1. TiTaAl2 [Pmmm], Mo substituting for Ta, 1 in 8: DFT-r2SCAN density of states within about 0.4 eV of the Fermi level 0.578 states/eV per atom
2. LaCl3 (lanthanum chloride) [P-3], Br replacing Cl, site fraction 1/18: DFT-PBE substitution energy 0.48 eV
3. wurtzite magnesium oxide, (10-10) surface, t_film = 14.3 Å: DFT-HSE06 electron affinity 2.16 eV; vs expt.: MgO (Fm-3m): electron affinity = 1 eV
4. TiVO4 [Pmn2_1], (010) surface, t_film = 7.4 Å: DFT-PBE largest spin moment on one atom 0.816 μB
5. GeSiC [P3m1], (11-20) surface, t_film = 9.9 Å: DFT-PBE work function 4.21 eV
6. Cu2Sb-type manganese aluminum germanide [P4/nmm], (100) surface, t_film = 5.8 Å: DFT-PBE density of states within about 0.2 eV of the Fermi level 0.798 states/eV per atom, spin polarisation near the Fermi level -22.49 %, largest spin moment on one atom 2.789 μB
7. BiInSe3 [R3m], 2D slab, layer count 3: HSE06@PBE (remark: doubtful) electron affinity 5.19 eV
8. In2AlP3 [P3m1], neutral Al vacancy, 24-atom cell, from the pure elements: SevenNet-0 (machine-learned potential) formation energy 3.44 eV
9. Pt3TeSe5 [Cm]: optB88-vdW density of states within about 0.4 eV of the Fermi level 0.281 states/eV per atom
10. Al3GaSb3Bi [Pmm2], neutral Sb on the Bi site, 32-atom supercell, elemental reference states: PET-OMat-S+D3(BJ) (machine-learned potential) formation energy -0.52 eV
11. YScInN3 [Imm2], Ti replacing Y, site fraction 1/5: DFT-PBEsol substitution energy 0.82 eV
12. Si5C [P-6m2], Sn replacing Si (site 3 of 5), site fraction 1/30: DFT-PBEsol density of states within about 0.4 eV of the Fermi level 0.180 states/eV per atom
13. V3CN2 [P-3m1], neutral V vacancy (next to 6 N), 24-atom cell: DFT (LDA) density of states within about 0.4 eV of the Fermi level 0.639 states/eV per atom
14. CsI [Fm-3m], (001) surface, 15.3 Å film: DFT-HSE06 ionization energy 6.16 eV; vs expt.: CsI (Pm-3m): ionisation energy = 6.45 eV (photoelectric threshold)
15. Ge2SiC [P3m1], (11-20) surface, t_film = 3.5 Å: DFT-PBEsol work function 4.46 eV
16. TaMoO4 [P2_1/c], (001) surface, t_film = 9.9 Å: DFT-PBE (remark: doubtful: the cells may differ in a second way, such as a distortion that only some of them made, so their differences needn't come from the stated change) ionization energy 5.24 eV
17. LiSbSe2 [Cm], (010) surface, t_film = 11.4 Å: HSE06@PBE ionization energy 5.27 eV
18. V2CN [P4/mmm], (110) surface, t_film = 10.3 Å: DFT (LDA) surface energy 1.60 J/m²
19. D022 VNi3, (100) surface, t_film = 7.0 Å: DFT-PBEsol density of states within about 0.2 eV of the Fermi level 1.214 states/eV per atom
20. In2AlGaAs3Sb [Pm], neutral In on the Sb site, 32-atom simulation cell: DFT-r2SCAN mean outward shift of the defect site's first shell of neighbours -0.026 Å, largest shift of a host atom 0.437 Å
21. Bi2BrCl5, sheet: LAK (remark: doubtful) ionization energy 8.14 eV
22. MoS2, Cl substituting for S in a sheet, 4.17% Cl: DFT-r2SCAN (remark: doubtful) work function 4.30 eV
23. CdHgZnS3 [Cm], Se replacing S (next to 3 Cd and 1 Hg), site fraction 1/18: DFT-r2SCAN lattice constant a 13.39 Å, lattice constant b 4.032 Å, lattice constant c 11.60 Å, mean distance from the doped site to its 4 nearest neighbours 2.624 Å, change in volume per atom 0.725 %
24. Se (selenium) [P3_121], neutral H interstitial, referenced to the elemental phases, 27 atoms per supercell, biaxial ε_∥ = -1% in (0001): DFT-PBE (remark: doubtful: it includes the strain energy of another functional's geometry) formation energy 0.92 eV
25. B1 yttrium arsenide, Te replacing As, site fraction 1/16: DFT-r2SCAN density of states within about 0.4 eV of the Fermi level 0.118 states/eV per atom
26. PbSnNF [Pmm2]: PET-MAD-S 1.6 (machine-learned potential) (remark: doubtful: it includes the strain energy of another functional's geometry) formation energy -0.67 eV per atom
27. LuAlO3 [R3c]: DFT-PBEsol formation energy -3.47 eV per atom
28. C (carbon) [Fd-3m], (111) surface, d_slab = 6.2 Å, hydrogen termination: DFT-PBEsol electron affinity 0.89 eV
29. In2O3 (indium oxide) [C2/c], (001) surface, t_film = 7.9 Å: DFT-PBEsol electron affinity 4.98 eV; vs expt.: In2O3 (Ia-3): electron affinity = 4.5 eV
30. ordered Ta0.5Nb0.5C [P-3m1], (10-10) surface, t_film = 10.8 Å: DFT-PBEsol density of states within about 0.2 eV of the Fermi level 0.449 states/eV per atom
31. MgMn3F8 [Immm], neutral F vacancy (site 3 of 3), 24-atom simulation cell: DFT-r2SCAN net spin moment of the cell 11 μB, largest spin moment on one atom 4.697 μB
32. CdHg2Te3 [C2], Cu substituting for Hg, 1 in 8: DFT-r2SCAN substitution energy 0.92 eV